compound, case, theory, remark, dissociation energy at 0 K [eV]
the gas-phase dissociation CoHF⁺ → CoF + H⁺, -, ωB97M-V//ωB97X-D3(BJ), not checked against measurements; spin-contaminated; a ground state's spin is unsure, 5.82
gas-phase dissociation GeH2(thf)⁺ → GeH2⁺ (as loosely held pieces) + THF, thf: tetrahydrofuran, ωB97M-V//ωB97X-D3(BJ), not checked against measurements, 2.42
the gas-phase dissociation GaMe2(SiH3)⁺ → GaMe(SiH3) + CH3⁺, -, ωB97M-V//ωB97X-D3(BJ), not checked against measurements, 4.65
gas-phase dissociation HCOOMe⁻ (in loosely held pieces) → O2CH + CH3⁻, parent molecule: methyl formate, ωB97M-V//ωB97X-D3(BJ), not checked against measurements; the ion is at best metastable, 3.61
gas-phase dissociation SbH2(vinyl)⁺ (rearranged) → SbH2 + C2H3⁺, -, ωB97M-V//ωB97X-D3(BJ), not checked against measurements, 3.70
gas-phase dissociation TaF5(SMe2)⁺ (in loosely held pieces) → TaF4(SMe2)⁺ + F, -, ωB97M-V//ωB97X-D3(BJ), not checked against measurements, 3.37
formation of the H⁺ fragment ion from gaseous Ge2H4⁺ by neutral loss of GeH2GeH, parent molecule: digermene, ωB97M-V//ωB97X-D3(BJ), "not checked against measurements; unsure, as CCSD(T) disagrees", 8.42
gas-phase dissociation AsCl2(NHtBu)⁺ → AsCl2⁺ + NHtBu, -, ωB97M-V//ωB97X-D3(BJ), not checked against measurements; the ion is at best metastable, 2.79
the gas-phase dissociation W(CO)4(PH3)⁺ → W(CO)4 + PH3⁺, -, ωB97M-V//ωB97X-D3(BJ), not checked against measurements; far from the other functionals, 4.05
gas-phase dissociation RuCpMe(CO)2⁻ → RuCpMe(CO)⁻ + CO, -, ωB97M-V//ωB97X-D3(BJ), not checked against measurements, 0.72
gas-phase dissociation BCl2(OEt)⁺ → BCl(OEt) + Cl⁺, -, ωB97M-V//ωB97X-D3(BJ), not checked against measurements, 7.61
gas-phase dissociation InH(NEt2)⁺ → InH + NEt2⁺ (rearranged), -, ωB97M-V//ωB97X-D3(BJ), not checked against measurements, 0.15
dissociation of WH2F4⁻ into WHF4⁻ and H in the gas phase, -, ωB97M-V//ωB97X-D3(BJ), not checked against measurements, 2.29
gas-phase fragmentation of the WOF4(AsH3)⁻ anion to O⁻ and neutral WF4(AsH3), -, ωB97M-V//ωB97X-D3(BJ), not checked against measurements, 7.75
gas-phase dissociation ZrF4(NCMe)⁺ (rearranged) → ZrF4⁺ + MeCN, NCMe: acetonitrile, ωB97M-V//ωB97X-D3(BJ), not checked against measurements, 3.54
gas-phase cleavage of Rh(C2H4)(CO)⁺ into Rh(C2H4) and CO with charge retention on CO, -, ωB97M-V//ωB97X-D3(BJ), not checked against measurements; a ground state's spin is unsure, 8.50
gas-phase dissociation CuCp2⁻ (rearranged) → CuCp⁻ + Cp, -, ωB97M-V//ωB97X-D3(BJ), not checked against measurements; the double hybrid and the other functionals disagree; a structure keeps a stray imaginary mode, 3.33
the gas-phase dissociation CrO2Cl2⁻ → CrOCl2⁻ + O, -, ωB97M-V//ωB97X-D3(BJ), "not checked against measurements; unsure, as CCSD(T) disagrees; the double hybrid and the other functionals disagree", 4.51
NF⁻ + Cl dissociation channel of gas-phase NFCl⁻ (a loose complex of fragments), -, ωB97M-V//ωB97X-D3(BJ), not checked against measurements; a ground state's spin is unsure, 3.45
gas-phase S-loss channel [MoS2]⁺ → [MoS]⁺ + S, -, ωB97M-V//ωB97X-D3(BJ), not checked against measurements, 3.72
the gas-phase dissociation SbO2⁺ → SbO + O⁺, -, ωB97M-V//ωB97X-D3(BJ), not checked against measurements; a ground state's spin is unsure, 6.77
gas-phase dissociation Si(vinyl)F⁻ → Si(vinyl) + F⁻, -, ωB97M-V//ωB97X-D3(BJ), not checked against measurements, 3.63
gas-phase dissociation Ir(C5Me5)⁺ → Ir + C5Me5⁺, -, ωB97M-V//ωB97X-D3(BJ), "not checked against measurements; includes a large, rough spin-orbit shift", 4.16
gas-phase dissociation MoCp2Me⁺ → MoCpMe⁺ + Cp, -, ωB97M-V//ωB97X-D3(BJ), not checked against measurements; a ground state's spin is unsure, 4.50